Formula & Method & Remark & Static relative permittivity \\
\hline
amorphous Zn0.52Ga0.23Si0.13Sn0.12O1.36 & r2SCAN meta-GGA & a learned potential made the glass & 11.6 \\
amorphous Se0.41Te0.28Sb0.19Ge0.12 & r2SCAN meta-GGA & a learned potential made the glass & 20.4 \\
amorphous Ti0.47La0.2Al0.18Nb0.15O1.89 & r2SCAN meta-GGA & a learned potential made the glass & 22.4 \\
amorphous Ti0.38Ge0.33Ta0.29O2.15 & r2SCAN meta-GGA & a learned potential made the glass & 15.1 \\
amorphous Hf60La27Si13 oxide & r2SCAN meta-GGA & a learned potential made the glass & 18.1 \\
amorphous tin indium oxide (In/(Sn+In) = 0.37) & r2SCAN meta-GGA & a learned potential made the glass & 15.4 \\
amorphous gallium indium tin oxide (In/(Ga+In+Sn) = 0.34, Sn/(Ga+In+Sn) = 0.27) & r2SCAN meta-GGA & a learned potential made the glass & 15.2 \\
amorphous aluminum boron oxynitride (Al0.51B0.49O0.879N0.414) & r2SCAN meta-GGA & a learned potential made the glass & 7.02 \\
amorphous silicon strontium oxynitride (Si0.83Sr0.17O0.22N1.073) & r2SCAN meta-GGA & a learned potential made the glass & 9.46 \\
amorphous Zn0.65Al0.35O1.18 & r2SCAN meta-GGA & a learned potential made the glass & 9.80 \\
amorphous Ta52Ga48 oxide & r2SCAN meta-GGA & a learned potential made the glass & 13.6 \\
amorphous Si94B6 oxynitride with 64% N & r2SCAN meta-GGA & a learned potential made the glass & 7.03 \\
amorphous Si89Ca11 oxynitride with 59% N & r2SCAN meta-GGA & a learned potential made the glass & 8.01 \\
amorphous La0.6Ti0.29Si0.11O1.7 & r2SCAN meta-GGA & a learned potential made the glass & 23.2 \\
amorphous As0.43Te0.3Se0.17S0.1 & r2SCAN meta-GGA & a learned potential made the glass & 19.1 \\
amorphous Te0.77Si0.18Ge0.05 & r2SCAN meta-GGA & a learned potential made the glass & 16.4 \\